Y2Ni4GeP3 (P-4m2)
functional: r2SCAN
nearest-neighbour Ni–P distance: 2.25 Å
nearest-neighbour Ni–Ge distance: 2.32 Å
nearest-neighbour Y–P distance: 2.97 Å

Ba2Cu2CmNbO8 (P4/mmm)
functional: r2SCAN
nearest-neighbour Nb–O distance: 1.96 Å
nearest-neighbour Cu–O distance: 1.98 Å
Cm–O nearest-neighbor distance: 2.48 Å
nearest-neighbour Ba–O distance: 2.82 Å